| Crystal | System | Functional | Remark | Adsorption energy (negative if bound) [eV] |
|---|---|---|---|---|
| α-quartz SiO₂(0001) (9.7 geminal silanols per nm²) with adsorbed CH₃ | 0.70 intact molecules per nm² | rev-vdW-DF2//r²SCAN+rVV10 | the same calculation in r2SCAN+rVV10 missed its lab check | -0.15 |
| adsorbed HCl on Si(111):Cl with every surface Si site bearing one Cl | 0.87 intact molecules per nm² | ωB97M-V//r²SCAN+rVV10 | not checked against measurements | -0.15 |